Calculated properties

* BaIn2Te2Se2 [C2]: rev-vdW-DF2 (remark: doubtful: it includes the strain energy of another functional's geometry) formation energy -0.86 eV per atom
* cadmium mercury thallium chloride Cd3HgTl4Cl4 [I-42m]: PET-OMat-S (machine-learned potential) formation energy -0.68 eV per atom
* Mg4ZrSnO8 [P2/m]: MACE-MPA-0 (machine-learned potential) formation energy -2.71 eV per atom
* W3Ta2C5 [P-6m2]: r2SCAN-L formation energy -0.24 eV per atom
* Ti4S5Te3 [P3m1]: PET-OMat-S (machine-learned potential) (remark: doubtful: it includes the strain energy of another functional's geometry) formation energy -1.05 eV per atom
* Cu2CdGeSTe3 [Cm]: SevenNet-0 (machine-learned potential) formation energy -0.24 eV per atom
* strontium aluminum iron oxide Sr2AlFeO6 [Fm-3m]: r²SCAN (remark: not the ground state) formation energy -2.61 eV per atom
* TiTeHBr [R3m]: HSE06+D3(BJ) formation energy -0.95 eV per atom
* barium hafnium titanium phosphide Ba3HfTi2P6 [C2/m]: HSE formation energy -1.12 eV per atom
* intermetallic Zr3Ga [Pm-3n]: SCAN formation energy -0.36 eV per atom
* diyttrium carbide (Y2C) [Cmcm]: MACE-MPA-0 (machine-learned potential) formation energy -0.28 eV per atom
* Cd3HgS2Te2 [R3m]: HSE formation energy -0.55 eV per atom
* ScPdGa5 [P4/mmm]: HSE formation energy -0.55 eV per atom
* beryllium zinc cadmium selenide Be2ZnCdSe4 [Pc]: SevenNet-0 (machine-learned potential) formation energy -0.71 eV per atom
* lanthanum yttrium scandium antimonide LaYSc2Sb2 [Imma]: r²SCAN formation energy -1.01 eV per atom
* intermetallic LaAg3Zn [Cm]: BEEF-vdW formation energy -0.23 eV per atom
* potassium indium silicide KInSi [P-6m2]: r2SCAN+D4 formation energy -0.08 eV per atom
* Pb4CGe3 [P-4m2]: AM05 formation energy 0.69 eV per atom
* TaIrAuNi [I-4m2]: BEEF-vdW formation energy -0.25 eV per atom
* intermetallic Li4IrCu [I422]: BEEF-vdW formation energy -0.07 eV per atom
* intermetallic Ti2TaBi [P4/mmm]: TPSS formation energy -0.12 eV per atom
* yttrium niobium sulfide YNbS4 [I41/a]: GGA-PBEsol formation energy -1.27 eV per atom
* intermetallic BaYPd2Ga2 [P-3m1]: rev-vdW-DF2 formation energy -0.76 eV per atom
* intermetallic LaRuSn3 [I4mm]: PET-OMAD-S (machine-learned potential) formation energy -0.49 eV per atom